DFT results

[r2SCAN meta-GGA] AgCuPdSn [Pm], -2.4% biaxial strain in the (100) plane: longest Cu bond length in the first coordination shell = 3.179 Å, ε_zz (z normal to the (100) plane) = 3.338 %
[DFT (PBE)] willemite-II Si3N4, pressure: 10 GPa: total (electronic + ionic) dielectric constant = 9.4; vs lab value: Si3N4 (phase not stated) at ambient pressure: static permittivity = 7.6
[DFT (PBEsol)] hexagonal NdFeNi4 [P-6m2]: computed band gap E_g = 0.00 eV
[GFN1-xTB (tight binding)] zincblende AlP, (110) in-plane biaxial strain of +1.2%: atomic volume = 21.9 Å³ per atom